DFT results

## Ir (space group Fm-3m), free-standing 1.16 nm thick (100) film, 6 atomic layers, with 6.7 F atoms/nm² adsorbed in an ordered layer on the top face, 300 K, current along [001]
PBEsol + non-self-consistent spin-orbit coupling on rescaled r2SCAN geometries results
remark: not checked against measurements
ballistic conductance divided by width (Gb/W): 17.1 G₀/nm
specific ballistic conductance Gb/A: 1.15 ×10¹⁵ S/m²
area-normalized ballistic conductance relative to bulk: 0.591
σ/σ_bulk (same constant τ): 0.357
G_bal/G_bal,clean along the same crystal direction: 0.755